First-principles data

Crystal, Symmetry, System, Theory, Remark, Result
NiCu₅Al₄, Cm, -, PBEsol, -, lowest optical phonon at the zone centre (negative if imaginary) 97.88 cm⁻¹
U₂RuC₂, I4/mmm, -, r2SCAN, -, density of states within about 0.2 eV of the Fermi level 0.713 states/eV per atom; spin polarisation near the Fermi level 66.35 %; largest spin moment on one atom 0.884 μB
Mg₂GaGe, P2₁/m, -, HSE06, doubtful: it includes the strain energy of another functional's geometry, energy of formation -0.16 eV/atom
ZnSe, R3m, "neutral missing Se atom (site 4 of 4), 32-atom cell, Se-rich", LDA, doubtful: it includes the strain energy of another functional's geometry, defect formation energy 3.92 eV